Simulation summary

- trigonal VInSbF6 (P3), +2% biaxial strain parallel to (0001): PBEsol+U+SOC highest spin moment of any atom 2.720 μB, max. abs. orbital moment on a single atom 0.051 μB
- trigonal CsNaMoCl6 (P312): HSE06 hybrid DFT highest spin moment of any atom 1.710 μB